Calculated properties

| compound | space group | theory | magnetic moment per atom [Bohr magnetons per atom] |
|---|---|---|---|
| Fe2 La1 Lu1 O6 | R32 | r²SCAN | 0.9 |